crystal	space group	case	experiment	theory	result
HfPtSi2	Pmc21	-3.6% biaxial strain in the (010) plane	-	GGA-PBEsol	density of states within about 0.2 eV of the Fermi level 0.467 states/eV per atom
HfTi3Si4	Pmmm	-	-	SCAN	density of states within about 0.2 eV of the Fermi level 0.497 states/eV per atom
Ti₃TaSi₃Ge	Pm	shear strain of +3.6% between the [100] and [010] directions	-	DFT-LDA	density of states within about 0.2 eV of the Fermi level 0.600 states/eV per atom
MgSnH3	Cmcm	-	-	GGA-PBEsol	density of states within about 0.2 eV of the Fermi level 0.170 states/eV per atom
palladium	Fm3̄m	-	melting point 1554 °C (99.5% purity)	r2SCAN meta-GGA	density of states within about 0.2 eV of the Fermi level 2.078 states/eV per atom; mean Fermi velocity 2.878 10⁵ m/s; melting point 1528 K
CaAgScN2	R3m	on the lattice of CaTlScN2	-	GGA-PBEsol	density of states within about 0.2 eV of the Fermi level 0.626 states/eV per atom
NbMo₂ZrN₄	Cmmm	-	-	LDA (VWN)	density of states within about 0.2 eV of the Fermi level 0.587 states/eV per atom
MoWP₂As₂	Cm	+1% isotropic strain within the (100) plane	-	GGA-PBEsol	density of states within about 0.2 eV of the Fermi level 0.191 states/eV per atom; energy relative to the unstrained cell 3.234 meV/atom; mean in-plane stress, positive in tension 3.383 GPa